Computed values

* tetragonal BaZrO3 (space group I4/mcm, no. 140), (001) biaxial strain, ε = +3%: r2SCAN-L computed band gap 3.14 eV [expt.: unstrained BaZrO3 (cubic perovskite, Pm-3m): band gap = 5.3 eV]
* orthorhombic ordered In0.5Al0.5Sb (space group C222, no. 21): r2SCAN computed band gap 0.00 eV
* rhombohedral BaNiSn2 (space group R-3m, no. 166): HSE06 lowest Γ-point phonon frequency excluding acoustic modes (imaginary reported as negative) 81.83 1/cm
* tetragonal Rb2CdF2I2 (space group I4/mmm, no. 139): CAM-B3LYP computed direct band gap 6.479 eV
* VP4 (space group C2/c), -2.4% biaxial strain in the (100) plane: HSE06 V/N 14.8 Å3/atom
* monoclinic Pb3Hg2Se3Te2 (space group Cm, no. 8): HSE06 (remark: doubtful: it relaxed to a cell whose proportions differ from the given one's by over 8%) formation energy -0.36 eV per atom
* monoclinic Sc6Bi2SbS3 (space group C2/m, no. 12): r2SCAN DOS within ~0.4 eV of EF 0.474 states/eV per atom
* monoclinic HfMo2O8 (space group C2/c, no. 15): PET-MAD-S 1.6 (machine-learned potential) V/N 12.9 Å3/atom